According to r2SCAN+D3(BJ), Pd7PtGe4Si4 (space group Cm, #8) (near configuration) (remark: doubtful: it includes the strain energy of another functional's geometry) has a binding energy E_b of the defect pair (negative for attraction) of -0.066 eV.
At the r2SCANh level, Fr5RbH2Cl4 (space group Cm, #8) (middle dopant–dopant configuration) (remark: doubtful: it includes the strain energy of another functional's geometry) shows a binding energy E_b of the defect pair (negative for attraction) of -0.068 eV.
According to DFT-HSE06, Zr7TaAu2C4As2 (space group Cm) (far pair) (remark: doubtful: it includes the strain energy of another functional's geometry) has a binding energy E_b of the defect pair (negative for attraction) of -0.004 eV.
At the DFT-PBEsol level, Sr3Ag3Zn7Ga (space group P1, #1) (far configuration) (remark: doubtful: the reference from which the result counts may be unsound) shows a binding energy E_b of the defect pair (negative for attraction) of 0.036 eV.
According to MACE-MPA-0+D3(BJ) (machine-learned potential), Bi3Sb3O3AsS5 (space group Cm, #8) (far configuration) (remark: doubtful: the cells may differ in a second way, such as a distortion that only some of them made, so their differences needn't come from the stated change) has a binding energy E_b of the defect pair (negative for attraction) of 1.031 eV.
At the DFT-PBEsol level, Ag9Ga2Sn16 (space group Cm, #8) (near configuration) (remark: doubtful) shows a binding energy E_b of the defect pair (negative for attraction) of 0.015 eV.
According to DFT-HSE06, In7GeN6As2 (space group Pmm2, #25) (far configuration) (remark: doubtful: it includes the strain energy of another functional's geometry) has a binding energy E_b of the defect pair (negative for attraction) of 0.338 eV.
At the DFT-r2SCAN level, Hf3Ti3TeS5Se6 (space group P31m, #157) (near configuration) (remark: doubtful: it includes the strain energy of another functional's geometry) shows a binding energy E_b of the defect pair (negative for attraction) of 0.013 eV.
At the HISS level, Mo2Al2B7C (space group Fmm2, #42) (near configuration) (remark: doubtful: it includes the strain energy of another functional's geometry) shows a binding energy E_b of the defect pair (negative for attraction) of 0.596 eV.
According to DFT-PBEsol, Pb6SbSnS8 (space group P1) (middle pair) (remark: doubtful) has a binding energy E_b of the defect pair (negative for attraction) of -0.013 eV.
At the DFT-HSE06 level, In7GaGeP7 (space group P1, #1) (far configuration) (remark: doubtful: it includes the strain energy of another functional's geometry) shows a binding energy E_b of the defect pair (negative for attraction) of -0.007 eV.
According to DFT-r2SCAN, InGa7AsP7 (space group Pm, #6) (far configuration) (remark: doubtful: the cells may differ in a second way, such as a distortion that only some of them made, so their differences needn't come from the stated change) has a binding energy E_b of the defect pair (negative for attraction) of 0.095 eV.
According to DFT-PBEsol, Cd4Zn3SeS6 (space group C2) (close pair) has a binding energy E_b of the defect pair (negative for attraction) of -0.013 eV.
According to rVV10, Nb2Sn4S6Se5Cl (space group P3m1, #156) (far configuration) has a binding energy E_b of the defect pair (negative for attraction) of 0.303 eV.
According to DFT-PBEsol, Sc3Hf9Al22Ga2 (space group P1, #1) (near configuration) (remark: doubtful: the reference from which the result counts may be unsound) has a binding energy E_b of the defect pair (negative for attraction) of -0.021 eV.
According to SCAN+rVV10, MgCd7Se4Te4 (space group P3m1) (far pair) (remark: doubtful: it includes the strain energy of another functional's geometry) has a binding energy E_b of the defect pair (negative for attraction) of -0.263 eV.
According to r2SCAN+D3(BJ)-ATM, Li3Ta3O8N (space group P-1, #2) (near configuration) has a binding energy E_b of the defect pair (negative for attraction) of -1.794 eV.
At the SOGGA level, Be7FeCu8 (space group I4/mmm) (close pair) (remark: doubtful) shows a binding energy E_b of the defect pair (negative for attraction) of -0.398 eV.
According to DFT-PBEsol, Hf4Zn5GaAl6 (space group Cm) (far pair) (remark: doubtful) has a binding energy E_b of the defect pair (negative for attraction) of 0.028 eV.
At the OFR2 level, Co6Al5CdSi3 (space group P31m, #157) (far configuration) (remark: doubtful: it includes the strain energy of another functional's geometry) shows a binding energy E_b of the defect pair (negative for attraction) of -0.012 eV.
According to HISS, Ir4Rh2Co2Al7Ga (space group Cm, #8) (middle dopant–dopant configuration) (remark: doubtful: it includes the strain energy of another functional's geometry) has a binding energy E_b of the defect pair (negative for attraction) of -0.006 eV.
According to PET-MAD-S 1.6 (machine-learned potential), Au8CdCu5Zn2 (space group Cm, #8) (far configuration) (remark: doubtful: it relaxed to a cell whose proportions differ from the given one's by over 8%) has a binding energy E_b of the defect pair (negative for attraction) of -0.151 eV.
According to r2SCAN+rVV10, CoPt3Ni2Al5Cd (space group C2/m, #12) (near configuration) (remark: not the ground state; doubtful: it includes the strain energy of another functional's geometry) has a binding energy E_b of the defect pair (negative for attraction) of -0.207 eV.
At the SevenNet-l3i5 (machine-learned potential) level, WSi5C5N (space group P1, #1) (near configuration) (remark: doubtful: the cell, or its vacuum, may be too small for this result) shows a binding energy E_b of the defect pair (negative for attraction) of 0.060 eV.